compound & space group & case & functional & remark & result \\
\hline
cadmium diarsenate & P$\bar{1}$ & - & PBE0-1/3 & - & absorption edge at α = 10 μm⁻¹ 6.580 eV; R at 589 nm 6.734 %; refractive index n (λ = 589 nm) 1.701; Im(ñ) at 589 nm 0.000; refractive index n (λ = 193 nm) 1.998; Im(ñ) at 193 nm 0.123 \\
C$_{18}$H$_{10}$Cl$_{2}$ & P$\bar{1}$ & at 6 GPa & HSE06+D3(BJ) & doubtful: the cell isn't fully relaxed & m$_{e}$* 3.55 m_e \\
C$_{22}$H$_{10}$Cl$_{4}$N$_{2}$ & P$\bar{1}$ & at 3 GPa & DFT (LDA) & - & calculated smallest direct gap 1.337 eV \\
Sr$_{2}$CrTaO$_{6}$ & P4/mbm & - & PBEsol+SOC & not the ground state; doubtful: it includes the strain energy of another functional's geometry & relative energy E$_{rel}$ (reference: I4/m ordering) 34.23 meV per atom \\